Calculations on the (010) surface of Zn3STe2 (space group Imm2) (12.4 Å film) with BEEF-vdW yield an E_vac − E_CBM of 4.02 eV.
Calculations on a tetragonal ordered Sr0.8Ca0.2S(100) slab (space group I4/mmm) (8.4 Å thick film) with HSE06 yield an E_vac − E_CBM of 1.73 eV.